Computed values

## (101)-oriented alpha-cristobalite SiO₂ with 4.9 Q3 Si-OH surface sites per nm², band of the torsion of OH bonded to Si (2 modes per cell) at the reacting site before the step Hf-O-H* + ZrCl4 → Hf-O-ZrCl3* + HCl (earlier: HfCl4 binds at O-H and loses Cl as HCl, then H2O replaces the grafted group's Cl with OH, releasing HCl (three times)), 1.6 nm² surface cell
PBEsol results
remark: not checked against measurements
out-of-plane IR intensity per cell: 34 km/mol

## amorphous Si3N4 with 4.3 F and 4.3 NH per nm², band of the N-H stretch of weakly hydrogen-bonded NH bonded to two Si (one mode per cell), 1.2 nm² surface cell
PBEsol results
remark: not checked against measurements; one small patch, and a learned potential made the glass; rough, from few k-points
absolute IR intensity A per cell (E ∥ surface, both directions summed): 110 km/mol